formula & symmetry & system & functional & remark & result \\
\hline
hydrogenated amorphous silicon carbide (SiC:H) with 42% H (modelled as Si40C44H60) & - & one Xe atom, at one cell's bottleneck, centred 1.04 Å from the nearest atom of the undisturbed glass, closest contact Xe to H 2.36 Å & transition-state theory on r2SCAN+rVV10 & not checked against measurements; the glass is a bond-switching model; the top is approximate, as no saddle converged; uncertain by an order of magnitude or more; a real film may be far more permeable & log10 of the permeability in mol/(m s Pa) (that cell's, dilute gas, 25 °C) -88.2; log10 of the permeability in mol/(m s Pa) (that cell's, dilute gas, 200 °C) -61.0; log10 of the permeability in mol/(m s Pa) (that cell's, dilute gas, 400 °C) -47.3 \\
bare TiN(100) slab & - & reaction Ru(C6H6)(chd) → Ru(chd)* + C6H6* (Ru(C6H6)(chd) = (benzene)(1,3-cyclohexadiene)ruthenium) at a full inhibitor layer of acetylacetone (enol) (bound by Hacac → C5H7O2* + ½ H2; 3.4 per nm²), supercell area of 1.78 nm² & rev-vdW-DF2//r2SCAN+rVV10 & not checked against measurements; a structure isn't fully relaxed; a surface atom is drawn up, over an unknown barrier; from a constrained structure, not a true saddle; its electronic state is in doubt & transition-state energy (relative to the separated reactants) 5.78 eV; activation barrier (from the adsorbed state) 6.30 eV; shift of the transition-state energy by the inhibitor (inhibited less uninhibited surface, each at its best site) 6.47 eV \\
adsorbed palladium cluster of 4 atoms on clean monoclinic HfO2(-111) & - & not reacted with the substrate & HSE06+D3(BJ)//r2SCAN+rVV10 & the same calculation in r2SCAN+rVV10 missed its lab check & energy of the heaped or upright form less the flat-lying form -0.37 eV \\
Hf(NEtMe)4 adsorbed on amorphous SiO2 with 4.1 OH per nm² & - & coverage 0.69 per nm², intact & rev-vdW-DF2//r2SCAN+rVV10 & the same calculation in r2SCAN+rVV10 missed its lab check; one small patch, and a learned potential made the glass; the surface is metastable, as it has a lower form; at best metastable, as a reacted form is lower in r2SCAN+rVV10 & adsorption energy (negative if bound) -1.31 eV \\
amorphous mixed oxide of indium, gallium and zinc in the atomic proportions 10:1:1 & - & In atom (neighbours O at 2.00, 2.10, 2.20, 2.22 and 2.30 Å; nearest metal In at 3.18 Å; 2.34 Å from the defect) at an O vacancy (charge +1; the missing O was bonded to 3 In and 1 Ga; nearest metals Ga at 1.9 Å, In at 2.3 Å, In at 2.5 Å, In at 2.8 Å and In at 3.5 Å) & HSE06 on r2SCAN geometries & a learned potential made the glass; this form is never the stable one in HSE06 & net s spin on the atom (in its PAW sphere) 0.007 electrons; net p spin on the atom (in its PAW sphere) 0.015 electrons; net d spin on the atom (in its PAW sphere) 0.008 electrons \\
Sn at the Σ11 (113)[1-10] symmetric tilt grain boundary in fcc Rh & - & most stable site, one solute atom per 0.84 nm² & DFT-r2SCAN & - & shortest Sn-Rh distance from the solute 2.73 Å; Bader charge of the Sn solute 0.86 e; Voronoi volume of the Sn solute 15.3 Å³ \\
Si4O5N2/Si(001) interface & - & N atom (bonded to 4 Si at 1.79 to 2.02 Å; 5.9 Å from the defect's centre; 1.7 Å into the amorphous Si4O5N2 from the interface) at a Si vacancy (charge 0; 1.8 Å into the Si from the interface) in a stack & r2SCAN ΔSCF on HSE06 geometries & atoms' shifts narrowly missed their lab check; one small model of the interface; atoms move off their sites; not converged with the cell's size & core-level N 1s binding-energy shift (relative to the mean line inside the amorphous Si4O5N2 without the defect) 0.79 eV \\
tetragonal BaTiO3 & No. 99 & Rh_Ti defect & G0W0 from r2SCAN + r2SCAN relaxation energies & the perfect host is probably unstable at 0 K; less sure for a partly filled d or f shell; a charge may not be stable; the host's gap is unsure; not converged with the cell's size; not checked against measurements & transition level above valence band (0/-1) 1.13 eV \\
one strontium atom on an unsupported, defect-free monolayer of 1T-PtS2 & - & - & r2SCAN+rVV10 & this method missed its lab check & binding energy (at its deepest site, against the free atom, positive if bound) 3.20 eV; energy relative to the free atom (at the transition state for passing through) 0.83 eV; energy relative to bulk Sr (at its deepest site) -1.22 eV; energy relative to bulk Sr (at the transition state for passing through) 2.81 eV \\
diamond cubic Si & Fd-3m & Al on Si's site next to Pt on Si's site, charge 0, spin 1/2, about C1 symmetry, nucleus: Si with 4 Si at 2.35 to 2.36 Å, 3.77 Å from the atom with the most spin & PBEsol on HSE06 geometries & - & net spin on the atom (in its Voronoi cell) 0.029 electrons \\
gas-phase dissociative ionization e⁻ + FeCpMe(CO) → FeCpMe + CO⁺ + 2 e⁻ & - & - & ωB97M-V//ωB97X-D3(BJ) & not checked against measurements; a structure keeps a stray imaginary mode & thermochemical threshold energy at 0 K 14.75 eV \\
4H-SiC & - & nearest-neighbor B_Si–N_C pair, 4H polytype, charge 0, on the Si site with 4 C at 1.89 to 1.90 Å and the C site with 4 Si at 1.88 to 1.90 Å, atom: B with 3 C at 1.66 Å, part of the defect & HSE06 ΔSCF on r2SCAN geometries & such values missed their lab check, which had only other elements & core-level B 1s binding-energy shift (relative to B on Si's site at charge -1) 1.23 eV \\
the gas-phase dissociative electron attachment e⁻ + AlCl2(NEtMe) → AlCl2 + NEtMe⁻ & - & - & PBE0-D3(BJ)//ωB97X-D3(BJ) & not checked against measurements & thermochemical threshold energy at 0 K 3.25 eV \\
zinc-blende AlAs & - & Si_i defect, q = +2, defect density 1×10²⁰ cm⁻³, without phonon-carrier scattering & HSE06 (partly with r2SCAN force constants) + T-matrix and Boltzmann transport & the same calculation in r2SCAN missed its lab check on dopants that give free carriers; the defect's scattering is probably a little low & mean phonon-defect scattering rate from the force-constant change alone (0.5 THz) 0.040 ns⁻¹; mean phonon-defect scattering rate from the force-constant change alone (1 THz) 1.1 ns⁻¹; mean phonon-defect scattering rate from the force-constant change alone (1.5 THz) 31 ns⁻¹; mean phonon-defect scattering rate from the force-constant change alone (2 THz) 170 ns⁻¹; mean phonon-defect scattering rate from the force-constant change alone (3 THz) 86 ns⁻¹; mean phonon-defect scattering rate from the force-constant change alone (4 THz) 75 ns⁻¹ \\
transition state in the aqueous cleavage of the Y-O bond of Y(OH)2(H2O)-OY(OH)2(H2O) (a cluster model of Y2O3) by water & - & 3 further explicit waters, in pure water, hydrolysis; at this point: Y-O breaks & ωB97M-V/SMD//B3LYP-D4 & - & Y-O Wiberg bond order (bond to the leaving group) 0.07; intrinsic atomic orbital charge on the central Y 1.54 e; intrinsic atomic orbital charge on the leaving O -0.88 e \\
gaseous MoO2F & - & name: fluorodioxomolybdenum & PBE0-D3(BJ)//ωB97X-D3(BJ) & not checked against measurements & vertical ionization energy 9.93 eV; adiabatic ionization energy 9.60 eV; vertical electron affinity 1.92 eV; adiabatic electron affinity 2.15 eV; anion vertical detachment energy 2.30 eV \\
gaseous Ti(NHMe)(OMe)3 & - & - & PBE0-D3(BJ) & - & dipole moment 0.55 D; HOMO energy -6.52 eV; calculated HOMO-LUMO gap 5.90 eV; zero-point energy 468.0 kJ/mol; standard entropy at 298 K 535 J/(mol K); harmonic wavenumber of the strongest infrared band 1199 cm-1 \\
a 3-layer stack of WSe2 in AbA CaC AbA stacking & - & sites lettered from the bottom, anions in capitals, in an applied vertical field D/ε0, positive upward, atoms held fixed & HSE06 on r2SCAN+rVV10 geometries & not checked against measurements & calculated band gap at -2 V/nm 1.575 eV; calculated band gap at 0 V/nm 1.774 eV; calculated band gap at 2 V/nm 1.575 eV \\
elementary step C2H4_ad → 2 CH2_ad on Si-terminated TaSi2(10-12) & - & - & rev-vdW-DF2 & the surface itself rearranges & C-C distance in the transition state (breaking bond) 2.07 Å; magnitude of the transition state's imaginary frequency (rigid slab) 460 cm-1; net Bader charge on the adsorbate in the transition state -1.34 e; zero-point correction to the forward barrier -0.11 eV \\
tetragonal (P42/nmc) Hf0.5Zr0.5O2 co-doped with 3.12 at.% Ga and 3.12 at.% Ta (cation basis) & - & zero pressure, one Hf15Zr15GaTaO64 SQS & r2SCAN+rVV10 & not checked against measurements & shortest edge of the pseudocubic cell 5.058 Å; middle edge of the pseudocubic cell 5.059 Å; longest edge of the pseudocubic cell 5.197 Å \\
gaseous n-C3F7 & - & name: heptafluoropropyl radical & r2SCAN-D4//ωB97X-D3(BJ) & not checked against measurements & vertical ionization energy 10.20 eV; vertical electron affinity 0.73 eV; anion vertical detachment energy 2.66 eV \\
reactant complex for gas-phase abstraction from IrH(CO)4 by atomic hydrogen to give Ir(CO)4 and H2 & - & multiplicity = 2 & r2SCAN-D4//ωB97X-D3(BJ) & not checked against measurements; strong spin-orbit coupling is left out & enthalpy at 298 K relative to the separated reactants 0.1 kJ/mol \\
reaction of MoCl4 with N2H4 to form Mo(NH2NH)Cl3 and HCl in the gas phase & - & - & r2SCAN-D4//ωB97X-D3(BJ) & the same calculation in ωB97M-V missed its lab check on transition metals' reaction enthalpies & reaction enthalpy at 298 K -7.4 kJ/mol \\
O vacancy in a stack of orthorhombic Hf0.5Zr0.5O2 between W(001) electrodes & - & interface 2, 1.9 Å from the electrode's outermost plane, site bonded to 1 W and 2 Zr, 7.5×10¹³ /cm² & DFT-r2SCAN & one site in one model & number of Bader electrons that the electrode gains from the defect 0.56; shortest distance across the vacancy, W-Zr 3.02 Å \\